Simulation summary

With r²SCAN+rVV10, we obtain for the band of the Si-O stretch of OH bonded to Si (mixed with the bend of OH bonded to Si; motion of the slab's own bonds; the higher in wavenumber of 2 such; one mode per cell) at the reacting site after the step O-H* + SiH3(NiPr2) → O-SiH3* + HNiPr2 on amorphous SiO2 surface carrying 4.1 × 10¹⁴ OH/cm² (1.5 nm² surface cell) (remark: such values missed their lab check in r2SCAN+rVV10; one small patch, and a learned potential made the glass; the product may have lower forms) a harmonic frequency of 1054 cm^-1 and a harmonic wavenumber after deuteration (H → D) of 1023 cm^-1.